Calculated properties

| formula | space group | case | theory | remark | result |
|---|---|---|---|---|---|
| six-coordinate site of α-AlF3(01-12) | - | ligand transfer F* + BBr3 → Br* + BFBr2, which hands Br to a top Al atom (originally bonded to 6 F), 1.92 nm² slab cell | RPBE//r2SCAN+rVV10 | r2SCAN+rVV10 missed its lab check on barriers | E_a from the adsorbed state 0.40 eV; transition state energy with respect to the separated reactants 0.63 eV; E_TS − E_products(ads) 0.65 eV |
| NbSi2 | P6222 | freestanding 1.76-nm-thick (0001)-oriented thin film, 8-layer slab at 300 K, current in the [10-10] direction | r²SCAN | not checked against measurements | conductance per unit width in the ballistic limit (Fermi energy shifted by -0.2 eV) 8.96 G₀/nm; conductance per unit width in the ballistic limit (Fermi energy shifted by -0.1 eV) 8.65 G₀/nm; conductance per unit width in the ballistic limit (Fermi energy shifted by +0.1 eV) 8.88 G₀/nm; conductance per unit width in the ballistic limit (Fermi energy shifted by +0.2 eV) 8.89 G₀/nm |
| single Si adatom on TiN(111) with 1 ML of F occupying the sites of the next N layer | - | - | rev-vdW-DF2 | the same calculation in r2SCAN+rVV10 missed its lab check on barriers; a lower site was missed; the adatom is metastable, as it's lower once it enters or rearranges the surface; it may sink or react before it hops; functionals disagree on its spin; an idealized termination | E_d (hopping, easiest direction) 0.198 eV; activation energy for adatom hopping in the second easiest direction 0.198 eV |
| amorphous HfO2 with 6.7 OH per nm², then modified (OH replaced by Cl: 1.7 per nm²) | - | recoil ejection of HfCl from the surface, kick along the outward normal to the group HfCl as a whole with ligands that it shared with its neighbours, which has 6 Hf-O and 1 Cl-Hf bonds to the surface and whose Hf lies 3.57 Å below the highest atom, 1.19 nm² cell at 0 K | HSE06 on r2SCAN geometries | not checked against measurements; a learned potential made the glass | energy required to fully detach neutral HfCl without re-optimisation of either fragment 22.05 eV |